DFT results

L11 PtCu, uniaxial [0001] strain of +4.5% by SevenNet-0 (machine-learned potential) (remark: without LO-TO splitting) -> highest optical phonon frequency at Γ 195 cm-1
stannite Cu2ZnGeS4 in I-42m by DFT-PBEsol (remark: without LO-TO splitting) -> highest optical phonon frequency at Γ 367 cm-1
hexagonal close-packed Re by PBE+rVV10L (remark: without LO-TO splitting) -> highest optical phonon frequency at Γ 114 cm-1
Ir2RhPt in I4/mmm by DFT-r2SCAN (remark: without LO-TO splitting) -> highest optical phonon frequency at Γ 203 cm-1